HSE06 on r²SCAN geometries gives an O atom (bonded to 1 In and 2 Ga; 3.22 Å from the defect) at an O vacancy (charge +2; the missing O was bonded to 2 In and 1 Ga; nearest metals In at 1.9 Å, In at 2.5 Å, Ga at 2.7 Å, Ga at 3.4 Å and In at 3.8 Å) in amorphous InGaZnO4 of low density (4.75 g/cm³) (remark: such values missed their lab check; a learned potential made the glass) a NQCC C_Q for ¹⁷O of 5.48 MHz.
PBEsol ΔSCF on r²SCAN+rVV10 geometries predicts that an O atom (in C6H15O3Si; bonded to C and Si; accepting an H bond from O) of the adsorbed product of the step O-H* + Si(OEt)4 → O-Si(OEt)3* + EtOH on amorphous SiO2 with 4.1 OH per nm² (coverage 0.69 per nm²) (remark: not checked against measurements; one small patch, and a learned potential made the glass; the surface is metastable, as it has a lower form; the product may have lower forms) has a shift in oxygen 1s binding energy from that of oxygen bonded to carbon and silicon in tetraethoxysilane vapour of 0.56 eV.